BEEF-vdW predicts that Zn8SeTe7 (space group Pmm2) (+2.4% shear strain between [100] and [001]) (remark: doubtful) has an extinction coefficient at 589 nm of 0.262 and an extinction coefficient at 193 nm of 2.478.

PBE0-1/3 predicts that alpha-germanium(II) sulfide (remark: doubtful) has an extinction coefficient at 589 nm of 0.000.

HSE06+D3(BJ) gives P4Se2S3 (space group C2/c, No. 15) (in the unit cell of As4Se2S3) (remark: doubtful) an extinction coefficient at 589 nm of 0.335.

r2SCAN gives Ta2VWC3 (space group Cm, No. 8) (remark: doubtful: two programs disagree under PBEsol) an extinction coefficient at 589 nm of 2.985 and an extinction coefficient at 193 nm of 2.138.

PBE0 predicts that BaNiSe2O8 (space group R-3, No. 148) has an extinction coefficient at 589 nm of 0.000.

HSE06 predicts that Ge2Sn2STe3 (space group P4mm, No. 99) (remark: doubtful) has an extinction coefficient at 589 nm of 4.848.

mTASK gives Ca4Al2Ge2AsP (space group Pm, No. 6) (in the unit cell of Sr4Al2Ge2AsP) (remark: doubtful) an extinction coefficient at 589 nm of 0.709.

PBEsol gives ZrTi3Co2Ge2 (space group Pm, No. 6) (remark: doubtful: two programs disagree under PBEsol) an extinction coefficient at 589 nm of 3.486.

HSE06 predicts that H6FeO3F3 (space group R3m, No. 160) (remark: not the ground state) has an extinction coefficient at 589 nm of 0.000.

r2SCAN predicts that Tl4CdHgSi2Se8 (space group P-42m, No. 111) (in the unit cell of Tl4CdHgSi2Te8) (remark: doubtful) has an extinction coefficient at 589 nm of 0.658.

HSE06 predicts that MgHg3Se2Te2 (space group Cmm2, No. 35) (remark: doubtful) has an extinction coefficient at 589 nm of 0.443.

PBEsol predicts that CoB (space group Pnma) (remark: doubtful: two programs disagree under PBEsol) has an extinction coefficient at 589 nm of 3.893 and an extinction coefficient at 193 nm of 1.972.